Computed values

We ran r²SCAN on one impact of a neutral 5 eV Cl atom on p(2×2)-reconstructed clean Si(100) with buckled dimers (θi = 0° from the normal, aim point 0.1 Å off the topmost Si, impact parameter b = 0.10 Å (top Si) and 1.82 Å (Si, 1.4 Å deep), T_slab = 0 K, at peak projectile force F_max) (remark: not checked against measurements; one trajectory, not a mean) and found that its potential energy U, with U = 0 for the slab at rest and the projectile infinitely far away is 0.25 eV.
When one impact of a neutral 6.8 eV Xe atom on clean (111)-oriented platinum surface (θi = 30° from the normal, impact parameters b1 = 0.68 Å and b2 = 1.95 Å (both top-layer Pt), Ts = 0 K, at F_max on the projectile) is calculated with r²SCAN (remark: not checked against measurements; one trajectory, not a mean), the potential energy U, with U = 0 for the slab at rest and the projectile infinitely far away is 4.12 eV.
We ran RPBE on r2SCAN geometries on one impact of a neutral 25 eV Ar atom on clean (110)-oriented tungsten surface (incident along the normal, aimed at a point 0.1 Å from the middle of the widest gap between the top atoms, on a line that passes 1.57 Å from W at the top and 1.73 Å from W at the top, slab at 0 K, at the moment of the greatest force on the projectile) (remark: not checked against measurements; one trajectory, not a mean) and found that its potential energy U, with U = 0 for the slab at rest and the projectile infinitely far away is 16.25 eV.
We ran PBEsol on r2SCAN geometries on one impact of a neutral 14 eV Ar atom on graphite(0001) (incident at 45° from the normal, on a line that passes 1.47 Å from C at the top and 0.92 Å from C at the top, slab at 0 K, at the moment of the greatest force on the projectile) (remark: not checked against measurements; one trajectory, not a mean) and found that its potential energy U, with U = 0 for the slab at rest and the projectile infinitely far away is 4.31 eV.